Formula, Symmetry, Functional, Remark, Alloy formation enthalpy from the Cmc21 parent compounds Si₂N₂O and Ge₂N₂O [meV atom⁻¹]
Ge1 N2 O1 Si1, P2₁, PBE, doubtful: it includes the strain energy of another functional's geometry, 4.234
Si3GeN4O2, P1, LDA, -, -1.261